* MoAsP (Pmn21): TM formation energy referenced to the P-6m2 phases of MoAs2 and MoP2 10.52 meV per atom